| Crystal | Space group | Case | Method | Remark | Result |
|---|---|---|---|---|---|
| monoclinic hafnium(IV) oxide | No. 14 | Si_Hf-W_Hf, charge -1, spin 1/2, about C1 symmetry, nucleus: O with 1 Si at 1.68 Å and 2 Hf at 2.10 to 2.18 Å, 3.75 Å from the atom with the most spin | HSE06 | may be spin-contaminated | isotropic ¹⁷O hyperfine coupling a 45.3 MHz; axial ¹⁷O hyperfine coupling b (A∥ = a + 2b) 8.92 MHz; quadrupole coupling eQVzz/h of ¹⁷O -2.96 MHz; field-gradient asymmetry η 0.59; net spin on the atom (in its Voronoi cell) -0.050 electrons; net s spin on the atom (in its PAW sphere) -0.005 electrons |
| α-Al2O3 | R-3c | Nb on Al's site, charge +1, spin 1/2, about C1 symmetry, nucleus: O with 3 Al at 1.86 to 1.99 Å and 1 Nb at 2.01 Å, 2.01 Å from the atom with the most spin | DD-PBE0 on HSE06 geometries | - | isotropic ¹⁷O hyperfine coupling a -1.11 MHz; axial ¹⁷O hyperfine coupling b (A∥ = a + 2b) -7.17 MHz; net spin on the atom (in its Voronoi cell) 0.059 electrons |
| monoclinic zirconium(IV) oxide | - | Tc_Zr center, charge -1, spin 1, about C1 symmetry, nucleus: O with 2 Zr at 2.04 to 2.13 Å and 1 Tc at 2.10 Å, 2.1 Å from the atom with the most spin | PBEsol on HSE06 geometries | - | isotropic ¹⁷O hyperfine coupling a 2.01 MHz; axial ¹⁷O hyperfine coupling b (A∥ = a + 2b) -2.54 MHz; quadrupole coupling eQVzz/h of ¹⁷O -2.90 MHz; net spin on the atom (in its Voronoi cell) 0.043 electrons |
| A-lanthanum sesquioxide | - | V_O-Hᵢ, charge -3, spin 1, on the O site with 4 La at a mean 2.39 Å, about C3v symmetry, nucleus: O with 4 La at 2.34 to 2.43 Å, 2.39 Å from the atom with the most spin, mean of 6 alike | PBEsol on HSE06 geometries | not fully relaxed | isotropic ¹⁷O hyperfine coupling a -0.66 MHz; axial ¹⁷O hyperfine coupling b (A∥ = a + 2b) -0.70 MHz; quadrupole coupling eQVzz/h of ¹⁷O 0.60 MHz; net spin on the atom (in its Voronoi cell) 0.040 electrons |
| alpha-quartz GeO2 | P3121 | S on O's site, charge +1, spin 1/2, about C1 symmetry, nucleus: O with 2 Ge at 1.74 to 1.75 Å, 3.39 Å from the atom with the most spin | r2SCAN on HSE06 geometries | a lower, rearranged state exists; in a test radical the isotropic part was over 25% off the all-electron value | isotropic ¹⁷O hyperfine coupling a -5.45 MHz; axial ¹⁷O hyperfine coupling b (A∥ = a + 2b) -2.35 MHz |
| beta-Ga2O3 | C2/m | C on O's site next to Si on Ga's site, charge 0, spin 1/2, on the Ga site with 4 O at a mean 1.84 Å and the O site with 3 Ga at a mean 1.87 Å, about C1 symmetry, nucleus: O with 1 Si at 1.68 Å and 2 Ga at 2.05 to 2.15 Å, 2.81 Å from the atom with the most spin | HSE06 | - | isotropic ¹⁷O hyperfine coupling a -7.71 MHz; axial ¹⁷O hyperfine coupling b (A∥ = a + 2b) -2.51 MHz; quadrupole coupling eQVzz/h of ¹⁷O -3.21 MHz; field-gradient asymmetry η 0.43; net spin on the atom (in its Voronoi cell) 0.014 electrons; net s spin on the atom (in its PAW sphere) 0.001 electrons |
| HfZrO4 | Pc | Ga on Hf's site next to Y on Zr's site, polar orthorhombic phase, Hf and Zr in alternate (001) planes, charge -1, spin 1/2, about C1 symmetry, nucleus: O with 1 Hf at 2.04 Å, 1 Ga at 2.06 Å and 1 Zr at 2.19 Å, 2.58 Å from the atom with the most spin | HSE06 | this charge is never the stable one | isotropic ¹⁷O hyperfine coupling a -14.0 MHz; axial ¹⁷O hyperfine coupling b (A∥ = a + 2b) -12.3 MHz; quadrupole coupling eQVzz/h of ¹⁷O -2.10 MHz; field-gradient asymmetry η 0.38; net spin on the atom (in its Voronoi cell) 0.069 electrons; net s spin on the atom (in its PAW sphere) 0.002 electrons |